Calculated properties

Formula	Symmetry	System	Theory	Remark	Result
Cd5Rh6Mn	No. 65	-	r2SCAN meta-GGA	-	net magnetization 0.37 μ_B/atom
CdZnSSe	R3m	neutral S vacancy (site 3 of 4), 48-atom cell, from the pure elements	DFT-LDA	doubtful: it includes the strain energy of another functional's geometry	formation energy E_f 2.96 eV
α-MoB2	P6/mmm	F substituting for B, 1 in 16	r2SCAN meta-GGA	-	lattice parameter a 3.102 angstrom; lattice parameter c 3.259 angstrom; avg. dopant–NN distance (3 neighbors) 2.057 angstrom; lattice volume change on a per-atom basis 3.666 %
NbNi7	P-6m2	Al substituting for Ni (site 3 of 3), 1 in 21	r2SCAN meta-GGA	-	substitution energy E_sub -1.10 eV
huanzalaite (magnesium wolframate)	-	rhenium dopant on a magnesium site, substituted fraction x = 1/4	GGA-PBEsol	-	substitution energy E_sub 6.27 eV
Al2B4N5As	No. 146	neutral interstitial boron, 48 atoms per supercell	r2SCAN meta-GGA	-	calculated largest Eg near the Fermi energy 1.312 eV; calculated electronic gap between occupied and empty levels 0.509 eV
B2 TiRu	Pm-3m	Cd substituting for Ti, 1 in 16	r2SCAN meta-GGA	-	density of states within about 0.4 eV of the Fermi energy 0.268 states/eV per atom
NbCoSi	P4/nmm	(001) surface, 18.5 Å film	r2SCAN meta-GGA	-	mean NN distance 2.413 angstrom; slab thickness between the outermost nuclei 16.19 angstrom; minimum nearest-neighbour distance 2.286 angstrom
AuRh2La2	No. 127	neutral interstitial lanthanum, 30-atom cell, chemical potentials of the pure elements	PET-OMAD-S (machine-learned potential)	-	formation energy E_f 0.57 eV
(11-20) Au2Nb surface	No. 191	t_film = 11.6 Å	HISS	doubtful: it includes the strain energy of another functional's geometry	surface energy σ 2.13 J/m2
Y4HfTiIr2Si4	I-42m	-	GGA-PBEsol	-	formation energy -0.89 eV per atom
Li6Ni2Ag	C2/m	-	GGA-PBEsol	-	density of states within about 0.4 eV of the Fermi energy 0.414 states/eV per atom
Al2V3C	No. 213	lead dopant on an aluminum site, substituted fraction x = 1/8	r2SCAN meta-GGA	-	density of states within about 0.4 eV of the Fermi energy 0.528 states/eV per atom
(100) SnPd5 surface	No. 12	t_film = 12.4 Å	PET-OMat-S (machine-learned potential)	-	surface energy σ 1.39 J/m2
FeTaAs	No. 62	vanadium dopant on a tantalum site, substituted fraction x = 1/8	r2SCAN meta-GGA	-	density of states within about 0.4 eV of the Fermi energy 0.527 states/eV per atom
RhPoAt	No. 12	2D sheet, 3-layer stack	TASK	-	calculated band gap Eg 0.58 eV
In4YLa3	No. 123	cadmium dopant on an indium site (8-fold site), substituted fraction x = 1/16	r²SCAN+SOC	-	density of states within about 0.4 eV of the Fermi energy 0.633 states/eV per atom
Sr2AgGa	P4/mmm	(110) surface, 13.5 Å film	HSE06 hybrid DFT	doubtful: it includes the strain energy of another functional's geometry	surface energy σ 0.49 J/m2
InIr2Ca2	-	(100)-oriented slab, ~10 Å thick, indexed on the ordered crystal's axes	HSE06 hybrid DFT	-	density of states within about 0.2 eV of the Fermi energy 0.348 states/eV per atom
MoVGe4	No. 65	-	GGA-PBEsol	-	calculated band gap Eg 0.00 eV
TaMo6	I4/mmm	-	EAM (force field)	-	incompressibility 252 GPa
(100) AlNiRuNb surface	No. 119	t_film = 6.0 Å	GGA-PBEsol	-	calculated band gap Eg 0.00 eV
(100) AuMnO3 surface	No. 11	t_film = 4.4 Å	r²SCAN+rVV10	not the ground state	ionization potential 6.61 eV
RhLa4	No. 141	-	HSE06 hybrid DFT	-	density of states within about 0.4 eV of the Fermi energy 0.936 states/eV per atom
MoZrSe4	-	phosphorus dopant on a selenium site (next to 2 Mo and 1 Zr) in a sheet, substituted fraction x = 1/24	GGA-PBEsol	doubtful: a missing or small moment may come from starting with too little spin, or none	WF 5.38 eV
Au8Sb	-	(110)-oriented slab, around 13 Å in thickness	r2SCAN meta-GGA	-	WF 5.00 eV
Zr3Ta2Ti3Si8	Pm	neutral Ti vacancy (site 3 of 3), 32-atom cell, from the pure elements	HSE06 hybrid DFT	doubtful: it includes the strain energy of another functional's geometry	formation energy E_f 2.86 eV
Ti2HfN	No. 65	-	HSE06 hybrid DFT	-	density of states within about 0.2 eV of the Fermi energy 0.299 states/eV per atom; average band velocity magnitude at EF 4.842 10⁵ m/s
Sc2CSe	No. 160	-	TPSS	-	calculated direct band gap 0.792 eV
AsP	P21/m	Ge substituting for As, 1 in 16	rVV10	-	density of states within about 0.4 eV of the Fermi energy 0.144 states/eV per atom
rutile vanadium(IV) oxide	No. 136	iron dopant on a vanadium site, substituted fraction x = 1/8	optB88-vdW	doubtful: it includes the strain energy of another functional's geometry	substitution energy E_sub 3.62 eV
AlSc3Y2N6	No. 6	neutral nitrogen-site vacancy (site 3 of 6), 24-atom cell, chemical potentials of the pure elements	r²SCAN+D3(BJ)	-	formation energy E_f 3.95 eV